DFT results

c-In<sub>2</sub>O<sub>3</sub>, complex formed by Al substituting for In and Mo substituting for In, charge state +3, C1 symmetry | HSE06 at r²SCAN's lattice (remark: the structure may be metastable in r2SCAN; further local modes may be missing) | smallest bond length r(Al–O) at the defect centre: 1.848 angstrom